DFT results

According to DD-r2SCAN, substitutional Zr on the Cd site (Zr_Cd) in zinc-blende CdTe [F-43m] (overall spin moment 0 μB when the defect charge is +2, 1 μB when it is +1) (remark: from an extrapolated curve; such barriers missed their lab check, and real ones can be far lower) has an electron capture barrier E_b (classical, CCD, initial charge state q = +2) of 0.34 eV.